Simulation summary

Crystal & Symmetry & System & Theory & NH3 adsorption energy (HSE06+D4) [eV] \\
\hline
SrNi4O8 (0001) & R-3m, rhombohedral & slab: large & the study of adsorption in HSE06+D4 (starting from r²SCAN's structures) & -1.28 \\
NbBO4 (101) & I4_1/amd, tetragonal & slab: large & the study of adsorption in HSE06+D4 (starting from r²SCAN's structures) & -1.04 \\
ScGaO3 (100) & C2/m, monoclinic & - & the study of adsorption in HSE06+D4 (starting from r²SCAN's structures) & -0.82 \\
α-Ga4GeO8 (20-1) & - & slab: large & the study of adsorption in HSE06+D4 (starting from r²SCAN's structures) & -1.72 \\
CaCu2O4 (110) & I4_1/a, tetragonal & - & the study of adsorption in HSE06+D4 (starting from r²SCAN's structures) & -1.53 \\